Task: estimate the HSE06 result for monoclinic Zr-Pd-Au compound ZrPd$_6$Au$_2$ (C2/m, monoclinic).
Answer: calculated band gap E$_g$ 0.00 eV

Task: estimate the PET-OMat-S+D3(BJ) (machine-learned potential) result for monoclinic InGa₂TeSSe (Cm).
Answer: Hill-averaged shear modulus G$_H$ 14.56 GPa, VRH Young's modulus 36.61 GPa, largest normal-mode wavenumber at the simulation cell's Brillouin-zone center 311.9 cm^-1, mixing energy relative to InGa$_2$Te$_2$Se and InGa$_2$S$_2$Se in the Cm structure 7.572 meV atom⁻¹ and Voigt-Reuss-Hill Poisson ratio ν$_{VRH}$ 0.257

Q: What does PET-OMat-S (machine-learned potential) give for a neutral Pd-on-Si antisite (site 3 of 4) in Hf2PdNiSi4 (Pm) (32-atom cell, from the pure elements)?
A: The energy of formation is 0.43 eV.

Q: What does r2SCAN+D3(BJ) give for a neutral Ta vacancy in tetragonal Zr$_2$TaGe$_2$ (zirconium tantalum germanide) (P4/mbm, tetragonal) (40 atoms/cell)?
A: The DOS near E$_F$ (about ±0.4 eV) is 0.477 states/eV per atom.

Q: What does r2SCAN give for the (311) surface plane of cubic Pd$_2$P (palladium phosphide) (Fm$\bar{3}$m, cubic) (slab thickness = 8.5 Å)?
A: The WF is 4.78 eV.

Q: What does r2SCAN give for monoclinic In$_2$PSb (100) (C2, monoclinic) (slab thickness = 17.5 Å)?
A: The EA is 4.08 eV.

Task: estimate the PBEsol result for Zr6Fe3Al8Ni (P-1) (far pair) (remark: not the ground state; doubtful: two programs disagree under PBEsol).
Answer: total magnetization of the cell 0.367 μB and maximum spin magnetic moment on a single atom 1.213 μB

Task: estimate the HSE06 result for rhombohedral Au-Cu-In-Sn compound Au$_2$Cu$_3$InSn$_6$ (R$\bar{3}$, rhombohedral) (remark: doubtful: it includes the strain energy of another functional's geometry).
Answer: heat of formation -0.03 eV/atom

Task: estimate the PBEsol result for tetragonal Ti-Ir-Ga compound TiIr$_2$Ga (100) (I4/mmm, tetragonal) (slab thickness = 8.1 Å) (remark: doubtful).
Answer: DOS near E$_F$ (about ±0.2 eV) 0.664 states/eV per atom

Task: estimate the PBEsol result for monoclinic Zr-Ni compound Zr$_2$Ni$_7$ (001) (C2/m, monoclinic) (slab thickness = 11.9 Å).
Answer: DOS near E$_F$ (about ±0.2 eV) 1.107 states/eV per atom

Q: What does r2SCAN give for a neutral Ga vacancy in tetragonal W-Ni-Ga compound WNi$_6$Ga (P4/mmm, tetragonal) (32 atoms/cell)?
A: The mean outward relaxation of the nearest neighbours around the defect is -0.023 Å and the greatest distance moved by any host atom is 0.033 Å.

Task: estimate the r2SCAN result for monoclinic Mn$_3$CrCo$_4$Ge$_4$ (manganese chromium cobalt germanide) (C2/m, monoclinic).
Answer: calculated band gap E$_g$ 0.00 eV

Task: estimate the PBEsol result for Y2HfGa2 (P4/mbm).
Answer: lowest zone-center optical phonon frequency (negative if imaginary) 56.71 cm^-1

Q: What does HSE06 give for the (110) surface of MgZnS2 (Pmn21) (10.1 Å film)?
A: The calculated direct gap E$_g$,dir is 3.872 eV.

Task: estimate the PBEsol result for orthorhombic Fe-Ni compound Fe$_4$Ni$_5$ (Immm, orthorhombic).
Answer: DOS near E$_F$ (about ±0.2 eV) 0.899 states/eV per atom, spin polarisation near the Fermi level -63.15 % and maximum spin magnetic moment on a single atom 2.615 μB

Q: What does r2SCAN give for monoclinic Ir-Rh-Al compound IrRhAl$_4$ (010) (C2/m, monoclinic) (slab thickness = 5.4 Å)?
A: The WF is 4.75 eV.